| Formula | Symmetry | System | Theory | Remark | Result |
|---|---|---|---|---|---|
| CuPt-type AlInP$_{2}$ | - | - | PBE+D3(BJ) | - | isotropic shear modulus μ (Hill approximation) 38.40 GPa; Young's modulus (Voigt–Reuss–Hill average) 98.50 GPa; elastic modulus C$_{11}$ 134.3 GPa; elastic modulus C$_{12}$ 49.74 GPa; elastic modulus C$_{13}$ 41.43 GPa; elastic modulus C$_{33}$ 145.9 GPa |
| GeBrI | P3m1 | neutral Br vacancy, 27-atom cell, from the pure elements | DFT-r2SCAN | doubtful: it includes the strain energy of another functional's geometry | defect formation enthalpy ΔH$_{f}$ 2.66 eV |
| 3R-CaSi2 | R-3m | Sb substituting for Si, under -1.2% of biaxial strain in the (0001) plane, 6.25% Sb | DFT-r2SCAN | - | D(E) averaged from about 0.4 eV below to about 0.4 eV above E$_{F}$ 0.246 states/eV per atom |
| SnHfS$_{4}$ | C2/m | freestanding sheet, layer number N = 1 | PBE+D3(BJ) | - | cleaving energy 0.34 J/m^2 |
| cobalt disilicide | - | (110)-oriented slab, approximately 8 Å thick, with Ti on the outermost Si sites | DFT (LDA) | - | work function Φ 4.67 eV |
| potassium chloride | - | (110)-oriented slab, film thickness ~9 Å | DFT-PBE | - | IP 5.84 eV |
| SnGeSb$_{4}$Te$_{8}$ | Cm | freestanding sheet, 2L | DFT (LDA) | doubtful | work function Φ 4.61 eV |
| tungsten disulphide | - | freestanding sheet | DFT-PBEsol | - | IP 5.75 eV |
| willemite-II silicon nitride | - | $\mathrm{Ga_{Si}}$ center, substituted fraction x = 1/12 | DFT-PBE | - | highest spin moment of any atom 0.071 μB |
| CrWSe$_{4}$ | P-6m2 | neutral $\mathrm{V_{Se}}$ center (next to 3 Cr), 24-atom simulation cell | rev-vdW-DF2 | doubtful | mean outward relaxation of the nearest neighbours around the defect 0.177 Å; largest atomic shift in the host crystal 0.264 Å |
| defect chalcopyrite cadmium aluminum selenide | - | $\mathrm{Bi_{Cd}}$ center, substituted fraction x = 1/5 | DFT-PBEsol | - | ΔE$_{sub}$ 2.20 eV |
| 2H-silver cobalt oxide(11-20) surface | - | 7.1 Å thick film | DFT (LDA) | - | work function Φ 4.71 eV |